Calculations on orthorhombic ordered In0.25Al0.75N (space group Pmn21) with harmonic phonons in HSE06 (as a correction to r²SCAN's) yield a lowest optical phonon at Γ (negative if imaginary) by HSE06 of 128 cm⁻¹, a highest phonon at Γ without the LO shift by HSE06 of 774 cm⁻¹, a lowest phonon among the waves that double the cell (negative if imaginary) by HSE06 of 98 cm⁻¹, a most imaginary phonon (negative, or 0 if there is none) by HSE06 of 0 cm⁻¹, a top of the phonon spectrum by HSE06 of 863 cm⁻¹ and a mean phonon frequency by HSE06 of 482 cm⁻¹. Calculations on orthorhombic Cd2NbSbO7 (space group Imma) with harmonic phonons in HSE06 (as a correction to r²SCAN's) yield a lowest optical phonon at Γ (negative if imaginary) by HSE06 of -77 cm⁻¹, a highest phonon at Γ without the LO shift by HSE06 of 909 cm⁻¹, a lowest phonon among the waves that double the cell (negative if imaginary) by HSE06 of -63 cm⁻¹, a most imaginary phonon (negative, or 0 if there is none) by HSE06 of -77 cm⁻¹ and a top of the phonon spectrum by HSE06 of 922 cm⁻¹.